{"formula": "Sc2YLaO6", "sg": "#31", "case": "(110) face, 9.3 Å film", "xc": "r²SCAN", "surface energy [J m⁻²]": 1.92}
{"formula": "Mg2Ga", "sg": "P-62m", "case": "(10-10) surface, 6.7 Å film", "xc": "LDA", "remark": "doubtful: it includes the strain energy of another functional's geometry", "surface energy [J m⁻²]": 0.88}
{"formula": "VTi2Zr2N5", "sg": "#107", "case": "(110) face, 6.5 Å film", "xc": "HSE", "remark": "doubtful: it includes the strain energy of another functional's geometry", "surface energy [J m⁻²]": 1.22}
{"formula": "TaTiScO6", "sg": "#102", "case": "(100) face, 7.1 Å film", "xc": "GGA-PBEsol", "surface energy [J m⁻²]": 1.06}